First-principles data

Within r2SCAN+rVV10, fluorite TiO2 (Fm-3m) is found to have a m_h* (harmonic average over directions) of 0.560 m₀. Experimentally, TiO2 (anatase, I41/amd) has a hole mass of 0.8 m_e. Within LDA, Si2GeO6 (C222) (biaxial ε_∥ = -1%, (010) plane) (remark: doubtful) is found to have a m_h* (harmonic average over directions) of 2.860 m₀. Within SCAN, lithium calcium silicate (I-42m) (at p = 2.5 GPa) is found to have a m_h* (harmonic average over directions) of 2.027 m₀. ordered Ga0.6Al0.4P (I-4m2) (lattice parameters set to Ga3Al2As5 values) was studied in LAK, where its m_h* (harmonic average over directions) equals 0.268 m₀. Within PBE+D3, rhombohedral aluminium carbide (biaxial ε_∥ = +1.6%, (0001) plane) is found to have a m_h* (harmonic average over directions) of 0.764 m₀, an E_strain of 7.682 meV per atom and a mean in-plane normal stress in the tension-positive convention of 6.525 GPa. ordered Hf0.5Ti0.5GeO4 (Pm) was studied in PBEsol (remark: doubtful), where its m_h* (harmonic average over directions) equals 3.247 m₀. Within PBE, ordered Pb4CdS2.5Te2.5 (Cm) (uniaxial ε_[100] = +2%, ε_⊥ = 0) (remark: doubtful) is found to have a m_h* (harmonic average over directions) of 0.727 m₀. Within SCAN, a sheet of PbBi2Se4 (+3% uniaxial strain in its plane, at right angles to a shortest lattice vector) is found to have a m_h* (harmonic average over directions) of 0.741 m₀, an E_strain of 4.859 meV per atom and a 2D uniaxial stress σ (positive in tension) of 2.450 N/m. Ga5InN6 (gallium indium nitride) (P3m1) was studied in PBE+D3, where its m_h* (harmonic average over directions) equals 0.538 m₀. Within PBEsol, defect chalcopyrite zinc gallium selenide (biaxial ε_∥ = -1%, (001) plane) is found to have a m_h* (harmonic average over directions) of 0.257 m₀, an E_strain of 1.070 meV per atom and a mean in-plane normal stress in the tension-positive convention of -0.648 GPa. ytterbium monoselenide (Fm-3m) (lattice parameters set to YbS values) was studied in PBE (remark: 4f levels left out), where its m_h* (harmonic average over directions) equals 0.308 m₀. ordered BaZr0.5Ti0.5O3 (Fm-3m) (uniaxial ε_[110] = +1.5%, ε_⊥ = 0) was studied in PBEsol (remark: doubtful), where its m_h* (harmonic average over directions) equals 1.201 m₀. ordered ZrGe0.5Si0.5O4 (Cmm2) (lattice parameters set to Zr2TiSiO8 values) was studied in PBE, where its m_h* (harmonic average over directions) equals 2.215 m₀. ordered Sr0.5Ca0.5TiO3 (Cmcm) (biaxial ε_∥ = +2%, (001) plane) was studied in PW91 (remark: doubtful), where its m_h* (harmonic average over directions) equals 1.873 m₀. ordered GaP0.25As0.75 (Pmm2) was studied in LDA, where its m_h* (harmonic average over directions) equals 0.117 m₀. Within LDA, LaTiNO2 (Pmma) (at p = 15 GPa) is found to have a m_h* (harmonic average over directions) of 0.363 m₀. Within LDA, Rb6ScAlO6 (rubidium scandium aluminum oxide) (Cm) is found to have a m_h* (harmonic average over directions) of 3.917 m₀. Within PBEsol+D3, RbSn2As3O12 (R-3) (remark: doubtful) is found to have a m_h* (harmonic average over directions) of 4.767 m₀. Within r2SCAN, lead scandium niobate (P4/mmm) (lattice parameters set to Ba2ScNbO6 values) (remark: doubtful) is found to have a m_h* (harmonic average over directions) of 0.526 m₀. Within LDA, Sn2F3I (Cmcm) (+1% uniaxial strain along [100], other dimensions held) is found to have a m_h* (harmonic average over directions) of 0.577 m₀, an E_strain of 0.610 meV per atom and a stress along the uniaxial loading direction (positive for tension) of 0.919 GPa. CuSbC2O6 (R-3) was studied in PBE+U+D3, where its m_h* (harmonic average over directions) equals 2.282 m₀. 1:2 ordered perovskite barium zinc tantalate was studied in r2SCAN (remark: doubtful), where its m_h* (harmonic average over directions) equals 1.334 m₀. Ca3VS4 (Pm-3m) was studied in PBEsol, where its m_h* (harmonic average over directions) equals 2.228 m₀, its arithmetic mean of the Voigt and Reuss shear moduli equals 46.03 GPa, its VRH-averaged elastic modulus E equals 112.6 GPa, its maximum zone-centre vibrational frequency of the computational cell equals 308.5 cm-1, its max. atomic spin moment m_s equals 2.495 μ_B and its polycrystalline Poisson's ratio ν (Hill average) equals 0.223. Within PBEsol, InGa3Al2P6 (P-4m2) is found to have a m_h* (harmonic average over directions) of 0.256 m₀, an arithmetic mean of the Voigt and Reuss shear moduli of 46.03 GPa, a VRH-averaged elastic modulus E of 116.3 GPa, an elastic stiffness c11 of 152.7 GPa and an elastic stiffness c12 of 32.48 GPa.